{"compound": "LuNi4B", "space_group": "P6/mmm", "method": "HSE06 hybrid DFT", "remark": "not checked against measurements; this method has a lower state, which isn't used", "ballistic conductance per area (across the (0001) plane) [×10¹⁵ S/m²]": 0.624, "ballistic conductance per area (across the (10-10) plane) [×10¹⁵ S/m²]": 0.322, "ballistic conductance per area (across the (11-20) plane) [×10¹⁵ S/m²]": 0.328, "ballistic conductance per area (across the (10-11) plane) [×10¹⁵ S/m²]": 0.466, "ballistic conductance per area (mean over all planes) [×10¹⁵ S/m²]": 0.462}
{"compound": "ZrCoP", "space_group": "Pnma", "system": "r2SCAN structure, axes b < a < c", "method": "r2SCAN meta-GGA", "ballistic conductance per area (across the (111) plane) [×10¹⁵ S/m²]": 0.0671}
{"compound": "Cu3Au-type InMg3", "method": "r2SCAN meta-GGA", "remark": "not checked against measurements", "ballistic conductance per area (across the (001) plane) [×10¹⁵ S/m²]": 0.764, "ballistic conductance per area (across the (110) plane) [×10¹⁵ S/m²]": 0.783, "ballistic conductance per area (across the (111) plane) [×10¹⁵ S/m²]": 0.776, "ballistic conductance per area (mean over all planes) [×10¹⁵ S/m²]": 0.777}
{"compound": "CrB-type calcium monosilicide", "system": "r2SCAN cell and atomic positions, with b > a > c", "method": "HSE06 hybrid DFT", "ballistic conductance per area (across the (111) plane) [×10¹⁵ S/m²]": 0.256}
{"compound": "dirhodium phosphide (Rh2P)", "space_group": "#225", "method": "HSE06 hybrid DFT", "remark": "not checked against measurements", "ballistic conductance per area (across the (001) plane) [×10¹⁵ S/m²]": 0.792, "ballistic conductance per area (across the (110) plane) [×10¹⁵ S/m²]": 0.764, "ballistic conductance per area (across the (111) plane) [×10¹⁵ S/m²]": 0.776, "ballistic conductance per area (mean over all planes) [×10¹⁵ S/m²]": 0.775}
{"compound": "Nb5Sb4", "space_group": "#87", "system": "after r2SCAN structural relaxation", "method": "HSE06 hybrid DFT", "ballistic conductance per area (across the (001) plane) [×10¹⁵ S/m²]": 0.331, "ballistic conductance per area (across the (100) plane) [×10¹⁵ S/m²]": 0.275, "ballistic conductance per area (across the (110) plane) [×10¹⁵ S/m²]": 0.253, "ballistic conductance per area (across the (101) plane) [×10¹⁵ S/m²]": 0.326, "ballistic conductance per area (across the (111) plane) [×10¹⁵ S/m²]": 0.321}
{"compound": "IrBaGe3", "space_group": "#107", "system": "after r2SCAN structural relaxation", "method": "r2SCAN meta-GGA", "ballistic conductance per area (across the (001) plane) [×10¹⁵ S/m²]": 0.413, "ballistic conductance per area (across the (100) plane) [×10¹⁵ S/m²]": 0.318, "ballistic conductance per area (across the (110) plane) [×10¹⁵ S/m²]": 0.308, "ballistic conductance per area (across the (101) plane) [×10¹⁵ S/m²]": 0.351, "ballistic conductance per area (across the (111) plane) [×10¹⁵ S/m²]": 0.326}
{"compound": "HfBeSi", "space_group": "P63/mmc", "system": "r2SCAN structure", "method": "r2SCAN meta-GGA", "ballistic conductance per area (across the (0001) plane) [×10¹⁵ S/m²]": 0.190, "ballistic conductance per area (across the (10-10) plane) [×10¹⁵ S/m²]": 0.183, "ballistic conductance per area (across the (11-20) plane) [×10¹⁵ S/m²]": 0.181, "ballistic conductance per area (across the (10-11) plane) [×10¹⁵ S/m²]": 0.185}
{"compound": "Al2Ba3Ge2", "space_group": "#71", "system": "crystal structure from r²SCAN, cell edges a, b, c in order of increasing length", "method": "LAK", "ballistic conductance per area (across the (111) plane) [×10¹⁵ S/m²]": 0.210}
{"compound": "Ag7Ca2", "space_group": "#63", "system": "r2SCAN cell and atomic positions, with c > a > b", "method": "LAK", "ballistic conductance per area (across the (111) plane) [×10¹⁵ S/m²]": 0.450}
{"compound": "dititanium carbide (Ti2C)", "space_group": "#227", "system": "after r2SCAN structural relaxation", "method": "DFT (PBEsol)", "ballistic conductance per area (across the (001) plane) [×10¹⁵ S/m²]": 0.316, "ballistic conductance per area (across the (110) plane) [×10¹⁵ S/m²]": 0.328, "ballistic conductance per area (across the (111) plane) [×10¹⁵ S/m²]": 0.343}
{"compound": "Tl5Sr3", "space_group": "#63", "system": "r2SCAN cell and atomic positions, with c > a > b", "method": "LAK", "ballistic conductance per area (across the (111) plane) [×10¹⁵ S/m²]": 0.246}
{"compound": "9R lithium metal", "method": "RPBE", "remark": "not checked against measurements", "ballistic conductance per area (across the (0001) plane) [×10¹⁵ S/m²]": 0.783, "ballistic conductance per area (across the (10-10) plane) [×10¹⁵ S/m²]": 0.759, "ballistic conductance per area (across the (11-20) plane) [×10¹⁵ S/m²]": 0.782, "ballistic conductance per area (across the (10-11) plane) [×10¹⁵ S/m²]": 0.759, "ballistic conductance per area (mean over all planes) [×10¹⁵ S/m²]": 0.763}
{"compound": "TiSi2-type titanium digermanide", "system": "axes labelled so that c > b > a", "method": "TASK", "remark": "not checked against measurements", "ballistic conductance per area (across the (001) plane) [×10¹⁵ S/m²]": 0.473, "ballistic conductance per area (across the (100) plane) [×10¹⁵ S/m²]": 0.572, "ballistic conductance per area (across the (010) plane) [×10¹⁵ S/m²]": 0.490, "ballistic conductance per area (across the (110) plane) [×10¹⁵ S/m²]": 0.551, "ballistic conductance per area (across the (101) plane) [×10¹⁵ S/m²]": 0.540, "ballistic conductance per area (across the (011) plane) [×10¹⁵ S/m²]": 0.522}
{"compound": "AuTe2I", "space_group": "Pmma", "system": "r2SCAN structure, axes b < c < a", "method": "LAK", "remark": "without dispersion, so weakly bound layers or chains may lie too far apart; its Fermi surface is small, so slight doping could change this greatly", "ballistic conductance per area (across the (001) plane) [×10¹⁵ S/m²]": 0.0217, "ballistic conductance per area (across the (100) plane) [×10¹⁵ S/m²]": 0.0122, "ballistic conductance per area (across the (010) plane) [×10¹⁵ S/m²]": 0.0333, "ballistic conductance per area (across the (110) plane) [×10¹⁵ S/m²]": 0.0323, "ballistic conductance per area (across the (101) plane) [×10¹⁵ S/m²]": 0.0210, "ballistic conductance per area (across the (011) plane) [×10¹⁵ S/m²]": 0.0306}
{"compound": "costibite CoSbS", "space_group": "Pmn21", "system": "r2SCAN structure, axes a < b < c", "method": "DFT (PBEsol)", "remark": "it has a gap, or nearly one, in some functional, so may be no metal", "ballistic conductance per area (across the (001) plane) [×10¹⁵ S/m²]": 0.0878, "ballistic conductance per area (across the (100) plane) [×10¹⁵ S/m²]": 0.0927, "ballistic conductance per area (across the (010) plane) [×10¹⁵ S/m²]": 0.0644, "ballistic conductance per area (across the (110) plane) [×10¹⁵ S/m²]": 0.0878, "ballistic conductance per area (across the (101) plane) [×10¹⁵ S/m²]": 0.0914, "ballistic conductance per area (across the (011) plane) [×10¹⁵ S/m²]": 0.0729}
{"compound": "CaAg", "space_group": "Cmcm", "system": "r2SCAN structure, axes a < c < b", "method": "r2SCAN meta-GGA", "ballistic conductance per area (across the (001) plane) [×10¹⁵ S/m²]": 0.639, "ballistic conductance per area (across the (100) plane) [×10¹⁵ S/m²]": 0.429, "ballistic conductance per area (across the (010) plane) [×10¹⁵ S/m²]": 0.491, "ballistic conductance per area (across the (110) plane) [×10¹⁵ S/m²]": 0.451, "ballistic conductance per area (across the (101) plane) [×10¹⁵ S/m²]": 0.584, "ballistic conductance per area (across the (011) plane) [×10¹⁵ S/m²]": 0.631}
{"compound": "Pd4BaB", "space_group": "#62", "system": "r2SCAN cell and atomic positions, with c > a > b", "method": "HSE06 hybrid DFT", "ballistic conductance per area (across the (001) plane) [×10¹⁵ S/m²]": 0.156, "ballistic conductance per area (across the (100) plane) [×10¹⁵ S/m²]": 0.337, "ballistic conductance per area (across the (010) plane) [×10¹⁵ S/m²]": 0.233, "ballistic conductance per area (across the (110) plane) [×10¹⁵ S/m²]": 0.277, "ballistic conductance per area (across the (101) plane) [×10¹⁵ S/m²]": 0.308, "ballistic conductance per area (across the (011) plane) [×10¹⁵ S/m²]": 0.223}
{"compound": "Li2AgPb", "space_group": "F-43m", "system": "r2SCAN structure", "method": "r2SCAN meta-GGA", "ballistic conductance per area (across the (001) plane) [×10¹⁵ S/m²]": 0.584, "ballistic conductance per area (across the (110) plane) [×10¹⁵ S/m²]": 0.578, "ballistic conductance per area (across the (111) plane) [×10¹⁵ S/m²]": 0.586}
{"compound": "SnLa", "space_group": "#63", "system": "r2SCAN cell and atomic positions, with b > a > c", "method": "DFT (PBEsol)", "ballistic conductance per area (across the (001) plane) [×10¹⁵ S/m²]": 0.528, "ballistic conductance per area (across the (100) plane) [×10¹⁵ S/m²]": 0.158, "ballistic conductance per area (across the (010) plane) [×10¹⁵ S/m²]": 0.271, "ballistic conductance per area (across the (110) plane) [×10¹⁵ S/m²]": 0.176, "ballistic conductance per area (across the (101) plane) [×10¹⁵ S/m²]": 0.398, "ballistic conductance per area (across the (011) plane) [×10¹⁵ S/m²]": 0.498}
{"compound": "Be12Mo", "space_group": "#139", "system": "after r2SCAN structural relaxation", "method": "HSE06 hybrid DFT", "ballistic conductance per area (across the (001) plane) [×10¹⁵ S/m²]": 0.386, "ballistic conductance per area (across the (100) plane) [×10¹⁵ S/m²]": 0.285, "ballistic conductance per area (across the (110) plane) [×10¹⁵ S/m²]": 0.299, "ballistic conductance per area (across the (101) plane) [×10¹⁵ S/m²]": 0.367, "ballistic conductance per area (across the (111) plane) [×10¹⁵ S/m²]": 0.354}
{"compound": "LuRu", "space_group": "Pm-3m", "method": "HSE06 hybrid DFT", "remark": "not checked against measurements", "ballistic conductance per area (across the (001) plane) [×10¹⁵ S/m²]": 0.887, "ballistic conductance per area (across the (110) plane) [×10¹⁵ S/m²]": 0.997, "ballistic conductance per area (across the (111) plane) [×10¹⁵ S/m²]": 1.02, "ballistic conductance per area (mean over all planes) [×10¹⁵ S/m²]": 0.975}
{"compound": "Tl3Ca", "space_group": "#221", "system": "after r2SCAN structural relaxation", "method": "HSE06 hybrid DFT", "ballistic conductance per area (across the (001) plane) [×10¹⁵ S/m²]": 0.716, "ballistic conductance per area (across the (110) plane) [×10¹⁵ S/m²]": 0.753, "ballistic conductance per area (across the (111) plane) [×10¹⁵ S/m²]": 0.751}
{"compound": "Sn2Li7", "space_group": "#65", "system": "r2SCAN cell and atomic positions, with b > a > c", "method": "r2SCAN + spin-orbit coupling", "ballistic conductance per area (across the (111) plane) [×10¹⁵ S/m²]": 0.197}
{"compound": "HP-SnPtLa", "system": "after r2SCAN structural relaxation", "method": "r2SCAN meta-GGA", "ballistic conductance per area (across the (0001) plane) [×10¹⁵ S/m²]": 0.220, "ballistic conductance per area (across the (10-10) plane) [×10¹⁵ S/m²]": 0.103, "ballistic conductance per area (across the (11-20) plane) [×10¹⁵ S/m²]": 0.106, "ballistic conductance per area (across the (10-11) plane) [×10¹⁵ S/m²]": 0.204}
{"compound": "AlLuSi", "space_group": "#63", "system": "r2SCAN-relaxed structure, a < c < b", "method": "LAK", "ballistic conductance per area (across the (111) plane) [×10¹⁵ S/m²]": 0.458}
{"compound": "Cu4RbSe3", "space_group": "#123", "system": "after r2SCAN structural relaxation", "method": "DFT (PBEsol)", "ballistic conductance per area (across the (001) plane) [×10¹⁵ S/m²]": 0.0804, "ballistic conductance per area (across the (100) plane) [×10¹⁵ S/m²]": 0.280, "ballistic conductance per area (across the (110) plane) [×10¹⁵ S/m²]": 0.263, "ballistic conductance per area (across the (101) plane) [×10¹⁵ S/m²]": 0.264, "ballistic conductance per area (across the (111) plane) [×10¹⁵ S/m²]": 0.256}
{"compound": "LaNi4Si", "space_group": "Cmmm", "system": "r2SCAN structure, axes c < a < b", "method": "LAK", "ballistic conductance per area (across the (111) plane) [×10¹⁵ S/m²]": 0.588}
{"compound": "Rh2B", "space_group": "#62", "system": "r2SCAN cell and atomic positions, with c > a > b", "method": "HSE06 hybrid DFT", "ballistic conductance per area (across the (111) plane) [×10¹⁵ S/m²]": 0.602}
{"compound": "IrYSi3", "space_group": "#107", "system": "after r2SCAN structural relaxation", "method": "r2SCAN + spin-orbit coupling", "ballistic conductance per area (across the (001) plane) [×10¹⁵ S/m²]": 0.357, "ballistic conductance per area (across the (100) plane) [×10¹⁵ S/m²]": 0.338, "ballistic conductance per area (across the (110) plane) [×10¹⁵ S/m²]": 0.344, "ballistic conductance per area (across the (101) plane) [×10¹⁵ S/m²]": 0.358, "ballistic conductance per area (across the (111) plane) [×10¹⁵ S/m²]": 0.346}
{"compound": "Cu4Y3Si4", "space_group": "#71", "system": "crystal structure from r²SCAN, cell edges a, b, c in order of increasing length", "method": "LAK", "ballistic conductance per area (across the (001) plane) [×10¹⁵ S/m²]": 0.179, "ballistic conductance per area (across the (100) plane) [×10¹⁵ S/m²]": 0.296, "ballistic conductance per area (across the (010) plane) [×10¹⁵ S/m²]": 0.227, "ballistic conductance per area (across the (110) plane) [×10¹⁵ S/m²]": 0.297, "ballistic conductance per area (across the (101) plane) [×10¹⁵ S/m²]": 0.290, "ballistic conductance per area (across the (011) plane) [×10¹⁵ S/m²]": 0.229}
{"compound": "BaMg2", "space_group": "P63/mmc", "system": "r2SCAN structure", "method": "LAK", "ballistic conductance per area (across the (0001) plane) [×10¹⁵ S/m²]": 0.177, "ballistic conductance per area (across the (10-10) plane) [×10¹⁵ S/m²]": 0.364, "ballistic conductance per area (across the (11-20) plane) [×10¹⁵ S/m²]": 0.373, "ballistic conductance per area (across the (10-11) plane) [×10¹⁵ S/m²]": 0.337}